DFT results

Task: estimate the r2SCAN result for Cr₄FeAl₆ [No. 71] (remark: not the ground state; doubtful: it includes the strain energy of another functional's geometry).
Answer: E_mix (ref. Fe₅Al₆ and Cr₅Al₆, both Immm) -5.467 meV per atom